Computed values

1. ordered Sn₀.₅Ge₀.₅Te [C2/m], -1.5% (100) biaxial strain: r2SCAN meta-GGA longest distance from Sn to its first shell of neighbours 3.192 Å, strain normal to the (100) plane 1.270 %
2. AsAl₃B₂N₆ [P3m1], P = 1.5 GPa: DFT-LDA (remark: doubtful) density of states within about 0.4 eV of the Fermi level 0.231 states/eV per atom
3. LiMgAuSn [F-43m]: PET-MAD-S 1.6 (machine-learned potential) formation energy -0.43 eV/atom
4. ordered Ga₀.₅Al₀.₅As [P3m1], +1.2% (0001) biaxial strain: DFT (PBE) lowest optical phonon at the zone centre (negative if imaginary) 49.27 cm⁻¹
5. BaSc₂SnO₆ [R32]: DFT (PBE) volume 13.9 Å³/atom
6. CoAuGa₃ [P3m1]: MACE-MPA-0 (machine-learned potential) formation energy -0.22 eV/atom
7. In₄BP₃Sb₂ [R3m]: DFT (PBEsol) density 5.156 g/cm³, mean distance to the nearest neighbour 2.487 Å, lattice constant a 4.150 Å, lattice constant c 52.25 Å, mean distance from the B site to its 4 nearest neighbours 2.395 Å
8. PdMoTe₄ [P2/m], at the lattice parameters of PtMoTe₄: rSCAN density of states within about 0.2 eV of the Fermi level 0.669 states/eV per atom